We ran DFT (LDA) on the (100) surface of SrPtGe3 (I4mm) (4.5 Å film) and found that its DOS near E<sub>F</sub> (about ±0.2 eV) is 0.688 states/eV per atom. We ran DFT (LDA) on L12 Fe<sub>3</sub>Ni (Pm-3m) and found that its DOS near E<sub>F</sub> (about ±0.2 eV) is 1.139 states/eV per atom, its spin polarization around the Fermi energy is -70.88 % and its max. atomic spin moment m<sub>s</sub> is 2.677 Bohr magnetons.